Simulation summary

Task: estimate the DFT-r2SCAN result for a neutral Hf vacancy (site 2 of 2) in Hf3TaFe4 (P4/mmm) (32-atom cell).
Answer: mean radial displacement of the defect's first coordination shell (positive outward) 0.005 Å and displacement d_max of the most displaced host atom 0.137 Å

Q: What does DFT-r2SCAN give for Ag3Hg2In3Te8 (P-4, #81)?
A: The a is 6.534 Å and the c is 12.90 Å.